single Sb adatom at a close-packed step of Ir(100) by r²SCAN+rVV10 (remark: not checked against measurements) => E<sub>ads</sub>(step foot) relative to the gas-phase atom (negative = exothermic) -5.831 eV
amorphous oxide of Ga and Zn in the atomic ratio 1:1, Zn atom (bonded to 4 O at 1.93 to 2.06 Å), no defects, quench #6 by r²SCAN (remark: such values missed their lab check; a learned potential made the glass) => ⁶⁷Zn C_Q -17.6 MHz, asymmetry parameter η of the electric field gradient tensor 0.89
Sn_6 on monolayer h-BN, no reaction with the surface by rev-vdW-DF2 (remark: the same calculation in r2SCAN+rVV10 missed its lab check) => heaped or upright minus flat-lying energy difference -1.28 eV
slab model of the orthorhombic Pca21 HfO<sub>2</sub> (100) surface (free-standing, 6 cation layers), polar axis [001], bare (1×2) slab, 1 Be on Hf sites and 1 oxygen vacancy per 51 Å², dopants in the topmost cation layer by r²SCAN on r²SCAN+rVV10 geometries (remark: the same calculation in r2SCAN+rVV10 missed its lab check; the doped film is only metastable; the doped film is only metastable with the dopants in the middle; includes a rearrangement of a face with the dopants in the middle) => Be segregation energy relative to the film centre, negative when favourable -1.856 eV per Be
amorphous indium gallium zinc oxide with an atomic ratio of In:Ga:Zn = 3:1:1, O atom (bonded to 2 In, 1 Ga and 1 Zn; 2.71 Å from the defect) at an O vacancy holding one H (charge -1; as H on metal; the missing O was bonded to 2 In and 1 Ga; nearest metals In at 2.0 Å, Ga at 2.2 Å, In at 2.3 Å, In at 3.4 Å and Ga at 3.6 Å) by r²SCAN (remark: not checked against measurements; a learned potential made the glass; metals trap two of the electrons, and in HSE06 such forms are almost never as stable as charge +1; without the cell's charged background, about 0.2 eV higher per unit of positive charge; with the core hole its sign may differ) => initial-state O 1s core-level shift (CLS) from the mean O binding energy in the defect-free film 0.49 eV, ΔE<sub>B</sub>(O 1s, initial state) with respect to the same site in the defect-free cell -0.02 eV
amorphous In-Ga-Zn oxide (In:Ga:Zn = 4:1:1), Ga atom (bonded to 4 O at 1.82 to 1.96 Å), defect-free, quenched sample 7 by r²SCAN (remark: such values missed their lab check; a learned potential made the glass; the sign means little, as η is near 1) => NQCC C_Q for Ga-71 -19.8 MHz, asymmetry parameter η of the electric field gradient tensor 0.97
bimolecular gas-phase exchange TaHCl<sub>4</sub> + BH<sub>3</sub> → TaH<sub>2</sub>Cl<sub>3</sub> + BH<sub>2</sub>Cl by collision-limit rate theory on ωB97M-V//ωB97X-D3(BJ) (remark: not checked against measurements; no saddle was found, and the real rate may be far lower; the pair may be trapped as a complex) => log10 of an upper limit on the rate constant (cm³ molecule⁻¹ s⁻¹) at 100 °C in the high-pressure limit -14.6, log10 of an upper limit on the rate constant (cm³ molecule⁻¹ s⁻¹) at 200 °C in the high-pressure limit -13.2, log10 of an upper limit on the rate constant (cm³ molecule⁻¹ s⁻¹) at 300 °C in the high-pressure limit -12.4, log10 of an upper limit on the rate constant (cm³ molecule⁻¹ s⁻¹) at 400 °C in the high-pressure limit -11.8
bare (100) face of Al, one impact of a neutral 50 eV Ar atom, normal incidence, aimed 0.1 Å from the topmost Al atom, impact parameters 0.10 Å to top-layer Al and 1.90 Å to Al lying 2.1 Å below the top, slab temperature 0 K, depth measured from the topmost host atom (negative above it) by r²SCAN molecular dynamics (remark: one trajectory, not a mean) => slab kinetic energy at 31.5 fs 37.87 eV, slab kinetic energy at 61 fs 23.32 eV, slab kinetic energy at 146.3 fs 5.66 eV, slab kinetic energy at 196.9 fs 5.28 eV, slab kinetic energy at 215.8 fs 4.64 eV, slab kinetic energy at 253.5 fs 4.82 eV
wurtzite ZnO (space group P63mc), N on O's site, charge +1, 2 unpaired electrons by GGA-PBEsol (remark: from a small supercell, whose images affect the defect strongly; sensitive to a small gap between the defect's levels) => longitudinal force constant Φ<sub>L</sub>(N–Zn) for the 3 Zn atoms nearest to N 6.9 eV/Å², N–Zn stretching force constant for the 4th nearest Zn atom 5.2 eV/Å²
cubic Y2O3 (space group Ia-3), vacancy of O next to a vacancy of Y, charge -2, spin 1/2, on the Y site with 6 O at a mean 2.28 Å, about C1 symmetry, nucleus: O with 4 Y at 2.22 to 2.34 Å, 4.29 Å from the atom with the most spin by PBEsol on HSE06 geometries (remark: the sign means little, as η is near 1) => nuclear quadrupole coupling constant of ¹⁷O 0.75 MHz
m-HfO<sub>2</sub>, Ti<sub>Hf</sub>-In<sub>Hf</sub>, charge 0, spin 1/2, about C1 symmetry, nucleus: O with 3 Hf at 2.14 to 2.22 Å and 1 Ti at 2.27 Å, 2.85 Å from the atom with the most spin by r²SCAN on HSE06 geometries (remark: a lower, rearranged state exists; in a test radical the isotropic part was over 25% off the all-electron value) => Fermi contact hyperfine coupling a<sub>iso</sub> of ¹⁷O -3.93 MHz, axial component of the ¹⁷O hyperfine tensor, (A∥ − A<sub>iso</sub>)/2 -3.59 MHz
solid Fe(C4H6O2)(CO)4 (C4H6O2 has SMILES C=CC(=O)OC), molecular crystal, space group P21/c, 4 formula units per primitive cell by rev-vdW-DF2 (remark: this method missed its lab check on differences between like compounds; this functional's sublimation energies depend on the pseudopotentials) => electronic energy change on sublimation (no vibrational terms) 91.5 kJ/mol, latent heat of sublimation at 298 K, estimated by subtracting 2RT from the static energy 86.6 kJ/mol, intermolecular cohesive energy (molecules fixed in their crystal conformation) 94.4 kJ/mol, conformational energy change from the in-crystal to the relaxed gas-phase geometry -2.8 kJ/mol
otherwise hydrogen-covered InN(0001) surface, reaction CH3* + H* → CH4(g) (recombinative desorption) at two neighbouring top atoms (In-CH3 and In-H), H adatoms at 0.75 per surface atom, 1.30 nm² cell by transition-state theory on r²SCAN+rVV10 (remark: this method missed its lab check on barriers) => common logarithm of the reaction rate constant over the barrier (s⁻¹) at T = 400 °C -0.6, common logarithm of the reaction rate constant over the barrier (s⁻¹) at T = 550 °C 1.7, common logarithm of the reaction rate constant over the barrier (s⁻¹) at T = 700 °C 3.4
HfZrO<sub>4</sub> (space group Pc), N<sub>O</sub> center, O site, 2 Hf + 2 Zr neighbours at a mean 2.19 Å, net moment 0 μB at charge +5 and 1 μB at charge +4, metastable form at charge +5 by DD-r²SCAN (remark: it has rearranged away from the named sites; one charge is never the lowest (negative U); an unsure charge correction; a lower structure may be missing) => configuration-coordinate difference ΔQ between the q = +5 and q = +4 equilibrium geometries 2.97 amu^½ Å, largest shift in atomic position between the relaxed +5 and +4 charge states 0.19 Å
Ga vacancy near the interface of coherently strained Al<sub>0.5</sub>Ga<sub>0.5</sub>N on GaN(0001), depth 6.2 Å in GaN, interface 1 = Ga-polar (0001) GaN meeting Al<sub>0.5</sub>Ga<sub>0.5</sub>N, 4 N nearest neighbours by TASK (remark: one site in one model; the same calculation in HSE06 missed its lab check) => (0/-1) charge transition level above the VBM of GaN 0.88 eV, (-1/-2) charge transition level above the VBM of GaN 1.32 eV, (-2/-3) charge transition level above the VBM of GaN 1.75 eV
bare β-Si3N4(10-10), C atom (bonded to 3 H and N; one of 8 alike) of intact adsorbed Hf(NMe2)4, coverage 0.76 per nm² by r²SCAN ΔSCF on r²SCAN+rVV10 geometries (remark: its lab check passed, but had no case like this; at best metastable, as a reacted form is lower; a bond of the surface opens) => C 1s core-level binding energy (CLBE, from the surface's pre-adsorption vacuum level, aligned to one measured peak) 292.60 eV